Simulation summary

| compound | symmetry | case | functional | result |
|---|---|---|---|---|
| AgRhCo | Pmm2, #25 | - | PET-OMat-S (machine-learned potential) | G_VRH 50.77 GPa; aggregate Young's modulus Y (VRH) 133.8 GPa; highest phonon frequency at q = 0 for the cell used in the calculation 228.4 cm-1; Poisson's ratio (Voigt–Reuss–Hill average) 0.318; longitudinal sound speed in the polycrystalline material 4.308 km s⁻¹; shear sound speed (polycrystalline) 2.227 km s⁻¹ |
| ZrTiCl4Br4 | P-1, #2 | (2+2) SL | rev-vdW-DF2 | volume 28.6 Å^3/atom |
| MoWCr4 | Pmma, #51 | (2+2) SL | r²SCAN | mean nearest-neighbour (NN) distance of molybdenum for a coordination number of 16 2.832 Å |
| CaFe2Ni3 | P6/mmm, #191 | - | r²SCAN | magnetization M 1.24 μ_B/atom |
| Ti2Pt2CuPdAu2 | P-4m2, #115 | (1+1) SL | EAM (force field) | G_VRH 36.35 GPa; aggregate Young's modulus Y (VRH) 101.8 GPa; Poisson's ratio (Voigt–Reuss–Hill average) 0.400; longitudinal sound speed in the polycrystalline material 3.960 km s⁻¹; shear sound speed (polycrystalline) 1.616 km s⁻¹; elastic Debye temperature θD 217.7 K |
| WNbSe2S2 | P3m1, #156 | (4+4) SL | r2SCAN+D3(BJ) | density of electronic states g(E) within roughly 0.4 eV on either side of the Fermi level 0.396 states/eV per atom |
| Cs2TeSeS4 | P1, #1 | - | r²SCAN | volume 34.8 Å^3/atom |
| V3Mo3Si2 | R32, #155 | (1+1) SL | HSE06 | density of electronic states g(E) within roughly 0.4 eV on either side of the Fermi level 0.320 states/eV per atom |